PBEsol (partly with r2SCAN force constants) + T-matrix predicts that zirconium incorporated on the aluminum sublattice (ZrAl) in corundum (Al$_{2}$O$_{3}$) (charge +1) (remark: not checked against measurements; the defect's scattering is probably a little low; a weak resonance can come from the cell's size) has a resonant phonon-scattering frequency of 4.1 THz. r2SCAN + T-matrix predicts that a substitutional fluorine atom (FSi) in Si (charge +1, F relaxed off the site) (remark: not checked against measurements; rough, as an atom is too loosely held to be harmonic) has a resonant phonon-scattering frequency of 1.5 THz. PBEsol (partly with r2SCAN force constants) + T-matrix predicts that strontium incorporated on the aluminum sublattice (SrAl) in AlN (charge -1) (remark: not checked against measurements; the defect's scattering is probably a little low; a weak resonance can come from the cell's size) has a resonant phonon-scattering frequency of 3.1 THz. r2SCAN + T-matrix gives beryllium incorporated on the aluminum sublattice (BeAl) in zinc blende AlP (charge -1) (remark: not checked against measurements; the defect's scattering is probably a little low; a weak resonance can come from the cell's size) a resonant phonon-scattering frequency of 6.5 THz. HSE06 (partly with r2SCAN force constants) + T-matrix gives copper incorporated on the magnesium sublattice (CuMg) in MgO (charge -1) (remark: not checked against measurements; the defect's scattering is probably a little low; a weak resonance can come from the cell's size) a resonant phonon-scattering frequency of 3.2 THz. PBEsol (partly with r2SCAN force constants) + T-matrix gives Cd on Si's site in 3C-SiC (space group F-43m) (charge +1, 3 unpaired electrons) (remark: not checked against measurements; the defect's scattering is probably a little low; a weak resonance can come from the cell's size; leaves out scattering by the defect's spin or reorientation; from a small supercell, whose images affect the defect strongly; sensitive to a small gap between the defect's levels) a resonant phonon-scattering frequency of 3.7 THz. r2SCAN + T-matrix predicts that V on In's site in zinc-blende InP (space group F-43m) (neutral, 2 unpaired electrons) (remark: not checked against measurements; leaves out scattering by the defect's spin or reorientation) has a resonant phonon-scattering frequency of 3.0 THz. r2SCAN + T-matrix predicts that the oxygen interstitial ($\mathrm{O_{i}}$) in zinc blende GeSi (ordered model, neutral) (remark: not checked against measurements; the real, disordered material conducts heat much less well; rough, as an atom is too loosely held to be harmonic) has a resonant phonon-scattering frequency of 1.1 THz. PBEsol (partly with r2SCAN force constants) + T-matrix gives the nickel interstitial ($\mathrm{Ni_{i}}$) in BN (space group F$\bar{4}$3m, #216) (neutral) (remark: not checked against measurements; rough, as a distortion around the defect is nearly unstable) a resonant phonon-scattering frequency of 3.0 THz. r2SCAN + T-matrix gives Rh on Ge's site in diamond-cubic Ge (space group Fd-3m) (charge -1) (remark: not checked against measurements; rough, as its electronic state depends on the k-points) a resonant phonon-scattering frequency of 1.0 THz. PBEsol (partly with r2SCAN force constants) + T-matrix gives the iron interstitial ($\mathrm{Fe_{i}}$) in AlAs (neutral, 2 unpaired electrons) (remark: not checked against measurements; leaves out scattering by the defect's spin or reorientation) a resonant phonon-scattering frequency of 4.1 THz. PBEsol (partly with r2SCAN force constants) + T-matrix predicts that sulfur incorporated on the nitrogen sublattice (SN) in GaN (charge +1) (remark: not checked against measurements; the defect's scattering is probably a little low; a weak resonance can come from the cell's size) has a resonant phonon-scattering frequency of 3.7 THz.